Computed values

With r2SCAN ΔSCF on r2SCAN+rVV10 geometries, we obtain for an O atom (in C2H3O2; bonded to C, and to Zn of the surface; one of 2 alike) of reacted acetic acid (split into C2H3O2 (on Zn) and H (on O)) on bare wurtzite ZnO(10-10) (coverage 0.75 per nm²) (remark: other products may be lower) a core-level O 1s binding energy (from the vacuum level of the adsorbate-free surface, calibrated to one measured line) of 537.00 eV, a core-level O 1s binding-energy shift (relative to the substrate's own line) of 1.53 eV, an initial-state part of the O 1s shift (relative to the substrate's own line) of 0.16 eV and a final-state (screening) part of the O 1s shift (relative to the substrate's own line) of 1.37 eV.
Calculations on a surface O atom (bonded to Si, and to Mo of the adsorbate; 0.4 Å below the adsorbate-free surface's top heavy atom) beside the adsorbed product of the step O-Mo(NMe2)3* + H2O → O-Mo(NMe2)2(OH)* + HNMe2 (earlier: Mo(NMe2)4 binds at O-H and loses NMe2 as HNMe2) on (101) surface of α-cristobalite SiO2 with a single-silanol density of 4.9 nm⁻² (adsorbate coverage of 0.61 per nm²) with HSE06 ΔSCF on r2SCAN+rVV10 geometries (remark: its lab check passed, but had no case like this; not fully relaxed in its magnetic state; the product may have lower forms) yield a core-level O 1s binding energy (from the vacuum level of the adsorbate-free surface, calibrated to one measured line) of 536.61 eV and a core-level O 1s binding-energy shift (relative to the substrate's own line) of -1.34 eV.
With r2SCAN ΔSCF on r2SCAN+rVV10 geometries, we obtain for an O atom (in C2H5O; bonded to C, and to 2 Hf of the surface) of reacted Si(OEt)4 (split into C6H15O3Si (on Hf and O) and C2H5O (on Hf)) on bare monoclinic HfO2(001) (coverage 0.95 per nm²) (remark: its lab check passed, but had no case like this; the surface is metastable, as it has a lower form; other products may be lower) a core-level O 1s binding energy (from the vacuum level of the adsorbate-free surface, calibrated to one measured line) of 537.09 eV, a core-level O 1s binding-energy shift (relative to the substrate's own line) of 1.04 eV, an initial-state part of the O 1s shift (relative to the substrate's own line) of 0.48 eV and a final-state (screening) part of the O 1s shift (relative to the substrate's own line) of 0.56 eV.
Calculations on an O atom (in a molecule with no bond to the surface; bonded to C and Hf; one of 4 alike) of intact adsorbed Hf(OtBu)4 on hydroxylated α-Al2O3 (0001) facet with bridge-bonded OH at a surface concentration of 15.3/nm² (adsorbate coverage of 0.73 per nm²) with PBEsol ΔSCF on r2SCAN+rVV10 geometries (remark: its lab check passed, but had no case like this) yield a core-level O 1s binding energy (from the vacuum level of the adsorbate-free surface, calibrated to one measured line) of 535.73 eV and a core-level O 1s binding-energy shift (relative to the substrate's own line) of 1.39 eV.
Calculations on an O atom (in C3H7O; bonded to C, and to 3 Mo of the surface) of reacted Ti(OiPr)4 (split into C9H21O3Ti (on Mo and O) and C3H7O (on Mo)) on Mo(110)-(2×1) with 0.5 ML of O in threefold hollow sites (adsorbate coverage of 0.55 per nm²) with RPBE ΔSCF on r2SCAN+rVV10 geometries (remark: its lab check passed, but had no case like this; other products may be lower) yield a core-level O 1s binding energy (from the Fermi level, calibrated to one measured line) of 531.83 eV.
With r2SCAN ΔSCF on r2SCAN+rVV10 geometries, we obtain for a surface O atom (bonded to 2 Ti, and to In of the adsorbate; level with the adsorbate-free surface's top heavy atom) beside intact adsorbed InMe3 on clean anatase TiO2(101) (adsorbate coverage of 0.86 per nm²) (remark: its lab check passed, but had no case like this) a core-level O 1s binding energy (from the vacuum level of the adsorbate-free surface, calibrated to one measured line) of 535.66 eV, a core-level O 1s binding-energy shift (relative to the substrate's own line) of 0.08 eV, an initial-state part of the O 1s shift (relative to the substrate's own line) of -0.02 eV and a final-state (screening) part of the O 1s shift (relative to the substrate's own line) of 0.10 eV.
With PBEsol ΔSCF on r2SCAN+rVV10 geometries, we obtain for an O atom (bonded to H and C, and to Ga of the surface; donating an H bond to O) of intact adsorbed hexafluoroacetylacetone (enol) on clean (010) surface of β-Ga2O3 (adsorbate coverage of 0.73 per nm²) (remark: its lab check passed, but had no case like this; the surface is metastable, as it has a lower form; at best metastable, as a reacted form is lower; a bond of the surface opens) a core-level O 1s binding energy (from the vacuum level of the adsorbate-free surface, calibrated to one measured line) of 539.47 eV and a core-level O 1s binding-energy shift (relative to the substrate's own line) of 3.05 eV.
With r2SCAN ΔSCF on r2SCAN+rVV10 geometries, we obtain for a surface O atom (bonded to H and In, and to Pt of the adsorbate; level with the adsorbate-free surface's top heavy atom) beside intact adsorbed Pt(MeCp)Me3 on OH-terminated amorphous InGaZnO4 (6.9 OH nm⁻²) (adsorbate coverage of 0.86 per nm²) (remark: its lab check passed, but had no case like this; one small patch, and a learned potential made the glass; the surface is metastable, as it has a lower form; partly dissociated, with a bond stretched by over 18%; a bond of the surface opens) a core-level O 1s binding energy (from the vacuum level of the adsorbate-free surface, calibrated to one measured line) of 535.87 eV, a core-level O 1s binding-energy shift (relative to the substrate's own line) of 1.32 eV, an initial-state part of the O 1s shift (relative to the substrate's own line) of 0.60 eV and a final-state (screening) part of the O 1s shift (relative to the substrate's own line) of 0.72 eV.